DFT results

Crystal  Symmetry  System  Functional  Remark  Defect formation energy [eV]
SnZrS₂Se₂  Pm  neutral O interstitial, vs. pure elements, 24 atoms/cell  r²SCAN+rVV10  doubtful: it includes the strain energy of another functional's geometry  -2.06
ordered YNi₄Ga₀.₅Al₀.₅  Cmmm  neutral C interstitial, vs. pure elements, 36 atoms/cell  r²SCAN  doubtful: it includes the strain energy of another functional's geometry  1.75
MgLa6In  Cm  neutral La vacancy (site 4 of 6), 24-atom cell, from the pure elements  GGA-PBE  -  1.56
Ga₃InAl₂Sb₆  Cm  neutral In-on-Sb antisite (site 3 of 4), vs. pure elements, 36 atoms/cell  MACE-MPA-0 (machine-learned potential)  -  1.08
ordered MgGe₀.₅Si₀.₅N₂  Pc  neutral Si-on-Ge antisite, vs. pure elements, 32 atoms/cell  LAK  doubtful: it includes the strain energy of another functional's geometry  -2.25
MgGaInO₄  R3m  neutral Mg monovacancy, vs. pure elements, 28 atoms/cell  MACE-MPA-0 (machine-learned potential)  -  8.14
SnCdTe2  R-3m  neutral Cd vacancy, 28-atom cell, from the pure elements  GGA-PBEsol  -  0.70
Ta₂YLaO₈  C2  neutral H interstitial, vs. pure elements, 24 atoms/cell  SevenNet-l3i5 (machine-learned potential)  -  1.63
Nb₂TaP₃  P-6m2  neutral P monovacancy (next to 6 Nb), vs. pure elements, 24 atoms/cell  PET-OMat-S (machine-learned potential)  -  4.18
InBiBr₆  -  neutral Bi-on-In antisite in a sheet, in-plane strain εxx = εyy = +2.4%, 32 atoms per cell, elemental reference states  PBE+D3  -  0.51
PbMgCSe  R3m  neutral C-on-Se antisite, vs. pure elements, 28 atoms/cell  PET-MAD-S 1.6 (machine-learned potential)  -  4.14
ordered Hf₀.₇₅Zr₀.₂₅NbN₂  P-6m2  neutral Zr-on-Hf antisite, vs. pure elements, 32 atoms/cell  MACE-MPA-0 (machine-learned potential)  -  0.17
Ta3B4  Immm  neutral Ta vacancy (7-fold site), 35-atom cell, B-rich  GGA-PBEsol  -  1.50
RuIr6  C2/m  neutral Ir vacancy (next to 11 Ir and 1 Ru), 28-atom cell, Ru-rich  SevenNet-l3i5 (machine-learned potential)  -  1.16
InCuPI  I2₁2₁2₁  neutral Cu monovacancy, vs. pure elements, 32 atoms/cell  PET-OMat-S+D3(BJ) (machine-learned potential)  -  0.38
ordered WS₀.₅Se₁.₅  P3m1  neutral Se monovacancy (site 3 of 3), vs. pure elements, 24 atoms/cell  PBE+D3(BJ)  -  3.02
alpha-SnO  P4/nmm  neutral interstitial Sn, in the oxygen-rich limit, using a cell of 32 atoms  SevenNet-l3i5 (machine-learned potential)  doubtful: it includes the strain energy of another functional's geometry  5.97
ordered GeS₀.₅Se₀.₅  -  neutral Se monovacancy in a sheet, vs. pure elements, 32 atoms/cell  GGA-PBE  -  1.96
ordered CoGe₀.₅Si₀.₅  P2₁  neutral N interstitial, vs. pure elements, 32 atoms/cell  PET-OMat-S (machine-learned potential)  -  2.02
YAgO₂  P6₃/mmc  neutral Ag monovacancy, vs. pure elements, 32 atoms/cell  MACE-MPA-0 (machine-learned potential)  -  0.62
Mo3WS5Se3  P3m1  neutral S-on-Se antisite (site 2 of 3), 36-atom cell, from the pure elements  PET-OMat-S+D3(BJ) (machine-learned potential)  -  -0.52
ordered In₀.₅Al₀.₅As₀.₅P₀.₅  Pmm2  neutral As monovacancy, vs. pure elements, 32 atoms/cell  PET-OMat-S (machine-learned potential)  -  2.52
ordered W₀.₅Mo₀.₅SSe  P3m1  neutral Se monovacancy (next to 3 W), vs. pure elements, 24 atoms/cell  PET-OMAD-S+D3(BJ) (machine-learned potential)  -  3.20
Na2Te  Fm-3m  neutral Na-on-Te antisite, 24-atom cell, Te-rich  GGA-PBEsol  -  5.67